Calculated properties

We ran CCSD(T)//ωB97X-D3(BJ) on electron-attachment-induced OH loss from gas-phase SnF2(OH) giving SnF2⁻ (remark: not checked against measurements) and found that its thermochemical threshold at 0 K is 0.53 eV. We ran r2SCAN+rVV10 on Pca2₁ ZrO2 with 12.5% Nb on cation sites and 6.25% N on anion sites (fully relaxed, single Zr28Nb4O60N4 SQS) and found that its Z*(Nb), mean is 6.13 e, its Z*(Zr), mean is 5.43 e, its Z*(O), mean is -2.73 e and its Z*(N), mean is -3.25 e. When the reaction C5H13O3Si* + H* → C5H14O3Si at a full inhibitor layer of trimethoxy(propyl)silane (bound by Si(nPr)(OMe)3 + H* → SiC5H13O2* + CH4O; 1.6 per nm²) on a-Ta2O5 with a surface OH coverage of 4.7 per nm² (surface cell area 1.27 nm²) is calculated with transition-state theory on rev-vdW-DF2//r2SCAN+rVV10 (remark: r2SCAN+rVV10 missed its lab check on layers' densities and losses; one patch of a glass that a learned potential made; other bonds change too; the slab has a lower form), the Arrhenius activation energy for desorption of the gaseous product at 250 °C is 1.47 eV and the log10 k_des (k_des in s⁻¹) for the gaseous product at 250 °C is 7.0. We ran r2SCAN on polar orthorhombic (Pca21) HfO2 with Ga on 18.8% of the cation sites and compensating vacancies on 4.69% of the O sites (stress-free, one quasi-random Hf26Ga6O61 cell) (remark: not checked against measurements) and found that its bulk modulus (Voigt–Reuss–Hill average) is 172 GPa and its G_VRH is 84 GPa.